Neutral silver on the gold site (Ag_Au) in sylvanite AuAgTe₄ (24 atoms per supercell, pure elements as reference) was studied in PBEsol, where its formation energy equals 0.3 eV. A neutral Al vacancy in YSc3Al2N6 [P2/m] (24-atom cell, from the pure elements) was studied in HSE06 (remark: doubtful: it includes the strain energy of another functional's geometry), where its formation energy equals 7.1 eV. Within r2SCAN, a neutral N interstitial in Y3O [P6322] (24-atom cell, Y-rich) is found to have a formation energy of -3.5 eV. Within PET-OMat-S (machine-learned potential), a neutral lead vacancy defect (Vac_Pb) (site 3 of 3) in Mg1 Pb3 S4 [C2/m] (48 atoms per supercell, pure elements as reference) is found to have a formation energy of 1.5 eV. A neutral H vacancy (2-fold site) in BaCa2Ti2H14 [I4/mmm] (38-atom cell, from the pure elements) was studied in HSE06, where its formation energy equals 0.6 eV. A neutral silicon vacancy defect (Vac_Si) (site 7 of 7) in ordered Ge₀.₁₂₅Si₀.₈₇₅ [Pmn2₁] (Si-rich case, periodic cell with 32 atoms) was studied in SevenNet-0 (machine-learned potential), where its formation energy equals 1.4 eV. A neutral tellurium vacancy defect (Vac_Te) in a sheet of S4 Te1 Zr1 (36 atoms per supercell, pure elements as reference) was studied in PBEsol, where its formation energy equals 3.6 eV. A neutral Ag vacancy in Sr3Ag2Ga7 [C2/m] (36-atom cell, from the pure elements) was studied in r2SCAN, where its formation energy equals 0.5 eV. A neutral Ni vacancy in Zr2RhNiCu2In2 [P-4m2] (32-atom cell, from the pure elements) was studied in HSE06 (remark: doubtful: it includes the strain energy of another functional's geometry), where its formation energy equals 1.4 eV. A neutral scandium vacancy defect (Vac_Sc) (7-fold site) in S1 Sc2 Si1 [Cmcm] (32 atoms per supercell, pure elements as reference) was studied in r2SCAN+rVV10, where its formation energy equals 3.0 eV. A neutral gold vacancy defect (Vac_Au) (site 4 of 4) in Au4 Ga3 Sn3 [P3m1] (40 atoms per supercell, pure elements as reference) was studied in PBEsol (remark: doubtful), where its formation energy equals 0.9 eV. Neutral lithium in an interstitial position (Liᵢ) in At2 Mn1 [C2/m] (At-rich case, periodic cell with 36 atoms) was studied in r2SCAN (remark: doubtful: it includes the strain energy of another functional's geometry), where its formation energy equals 0.0 eV. Neutral interstitial oxygen (Oᵢ) in Ag1 Mg1 O6 Se2 [C2/m] (30 atoms per supercell, pure elements as reference) was studied in r2SCAN, where its formation energy equals -0.5 eV. A neutral sulfur vacancy defect (Vac_S) in Cd1 S4 Yb2 [I4₁/amd] (28 atoms per supercell, pure elements as reference) was studied in PBEsol, where its formation energy equals 1.1 eV. Within HSE06, a neutral iron vacancy defect (Vac_Fe) in Ba3 Bi1 Fe2 O9 [P3̄m1] (30 atoms per supercell, pure elements as reference) (remark: doubtful: it includes the strain energy of another functional's geometry) is found to have a formation energy of 7.7 eV. Within HSE06, neutral carbon in an interstitial position (Cᵢ) in Hf1 Zn8 [I4/mmm] (Hf-rich case, periodic cell with 27 atoms) (remark: doubtful: it includes the strain energy of another functional's geometry) is found to have a formation energy of 1.5 eV. A neutral zirconium vacancy defect (Vac_Zr) (15-fold site) in Al1 S1 Zr3 [Cmcm] (30 atoms per supercell, pure elements as reference) was studied in r2SCAN, where its formation energy equals 2.9 eV. A neutral Pd vacancy (12-fold site) in MgPd7Sb2As2 [C2/m] (48-atom cell, from the pure elements) was studied in r2SCAN, where its formation energy equals 1.6 eV. Neutral boron in an interstitial position (Bᵢ) in Ca1 Ir4 Y1 [F4̄3m] (24 atoms per supercell, pure elements as reference) was studied in PET-OMat-S (machine-learned potential), where its formation energy equals 1.4 eV. A neutral V-on-Si antisite (next to 5 Si, 2 Ti and 3 V) in Ti2VSi6 [C222] (36-atom cell, from the pure elements) was studied in PBEsol, where its formation energy equals 1.7 eV. Neutral oxygen in an interstitial position (Oᵢ) in La4 Pt1 [I4/m] (25 atoms per supercell, pure elements as reference) was studied in HSE06 (remark: doubtful: it includes the strain energy of another functional's geometry), where its formation energy equals -5.2 eV. Within r2SCAN+rVV10, a neutral V-on-Li antisite (site 5 of 5) in Li3VF6 [C2/c] (60-atom cell, from the pure elements) is found to have a formation energy of 1.9 eV. Neutral antimony on the gallium site (Sb_Ga) in Al5 As3 Ga1 Sb3 [Pm] (48 atoms per supercell, pure elements as reference) was studied in PBEsol, where its formation energy equals 1.8 eV. Within HSE06, a neutral hafnium vacancy defect (Vac_Hf) in ordered Hf₀.₅Zr₀.₅Al₂ [F4̄3m] (24 atoms per supercell, pure elements as reference) (remark: doubtful: it includes the strain energy of another functional's geometry) is found to have a formation energy of 2.9 eV. Within PBEsol, a neutral O interstitial in NiCu3 [P4/mmm] (32-atom cell, Ni-rich) is found to have a formation energy of 0.6 eV. Within SCAN, a neutral yttrium vacancy defect (Vac_Y) in Mg1 Pd2 Y1 [P4/mmm] (32 atoms per supercell, pure elements as reference) (remark: doubtful: it includes the strain energy of another functional's geometry) is found to have a formation energy of 2.7 eV. Within r2SCAN, neutral nickel on the gallium site (Ni_Ga) in Co1 Fe1 Ga1 Ni1 [I4̄m2] (32 atoms per supercell, pure elements as reference) (remark: doubtful: it includes the strain energy of another functional's geometry) is found to have a formation energy of 0.6 eV. A neutral hafnium vacancy defect (Vac_Hf) in C4 Hf1 Ta3 [Cmmm] (32 atoms per supercell, pure elements as reference) was studied in TM (remark: doubtful: it includes the strain energy of another functional's geometry), where its formation energy equals 5.9 eV. A neutral W vacancy in W2Ir9Ni [P4/mmm] (48-atom cell, from the pure elements) was studied in PET-OMat-S (machine-learned potential), where its formation energy equals 3.1 eV. Within r2SCAN, a neutral Zr-on-W antisite in ZrWO4 [I41/amd] (24-atom cell, from the pure elements) is found to have a formation energy of -6.4 eV. A neutral Te interstitial in CsLuTe2 [R-3m] (28-atom cell, from the pure elements) was studied in HSE06 (remark: doubtful: it includes the strain energy of another functional's geometry), where its formation energy equals 1.6 eV. Within PBEsol, a neutral silicon vacancy defect (Vac_Si) in Ca1 Cu2 S4 Si1 [I4̄2m] (32 atoms per supercell, pure elements as reference) (remark: doubtful) is found to have a formation energy of 4.6 eV.